First-principles data

## pristine Cu(111) after an uptake of 18.2 N atoms nm⁻², recoil ejection of N from the surface, 6.513 eV N recoil perpendicular to and away from the surface, outermost site, 4 N–Cu surface bonds, cell area 0.66 nm², 0 K, one run
r2SCAN molecular dynamics results
restoring force on N at 5.82 fs: 3.16 eV/Å
restoring force on N at 12.54 fs: 3.78 eV/Å
restoring force on N at 19.73 fs: 3.11 eV/Å
restoring force on N at 31.34 fs: 0.83 eV/Å
restoring force on N at 45.14 fs: 0.39 eV/Å
restoring force on N at 60.3 fs: 0.12 eV/Å